Pt₃Mn (P6₃/mmc) was studied in PBEsol, where its spin polarisation in the vicinity of the Fermi level equals 18.99 %, its G_Hill equals 83.45 GPa, its VRH Young's modulus equals 223.8 GPa, its C11 equals 380.6 GPa, its C12 equals 167.5 GPa and its C13 equals 160.6 GPa.
Ca₂K₃F₇ (I4/mmm) was studied in GW (G₀W₀@HSE06), where its strong-absorption onset (α = 10 μm⁻¹) equals 11.38 eV, its R(589 nm) equals 2.101 %, its real part of the complex refractive index at 589 nm equals 1.339, its extinction coefficient at 589 nm equals 0.000, its real part of the complex refractive index at 193 nm equals 1.378 and its extinction coefficient at 193 nm equals 0.000.
ScNaS₂ (R3̄m) (under uniaxial strain of -3% in the [112̄0] direction) was studied in optPBE-vdW, where its volume per atom equals 20.0 A^3/atom.
Within AM05, SnMnSr (P4/nmm) (at a pressure of 2 GPa) is found to have a maximum local spin moment of 3.811 Bohr magnetons.
MgCrFe2B4 (Pmmm) was studied in SevenNet-0 (machine-learned potential), where its volume per atom equals 8.8 A^3/atom.
Within HSEsol+SOC, NiPt₂Hf₃Ge₃ (P3m1) is found to have a calculated energy band gap of 0.96 eV.
Within r2SCAN, Ga7P3As4 (R3m) is found to have a calculated minimum direct band gap of 1.283 eV.
Au₆Si (R3̄m) was studied in HSEsol, where its calculated energy band gap equals 0.00 eV.
A free-standing 2D crystal of GaB₃N₂P₂ (uniaxial strain of +2% in the sheet plane, transverse to the shortest primitive vector, no Poisson relaxation) was studied in LAK (remark: doubtful), where its electron affinity (EA) equals 3.33 eV.
CoCrCaC₂ (I4̄m2) was studied in r2SCAN, where its E_f equals -0.10 eV/atom.
AgBGeO4 (I-4) was studied in MACE-MPA-0+D3(BJ) (machine-learned potential), where its volume per atom equals 12.2 A^3/atom.
Within r2SCAN, alpha-quartz germanium dioxide (under uniaxial strain of -2% in the [0001] direction) is found to have a strain-induced change in total energy of 1.906 meV per atom and a uniaxial stress (+ tensile, − compressive) of -2.019 GPa.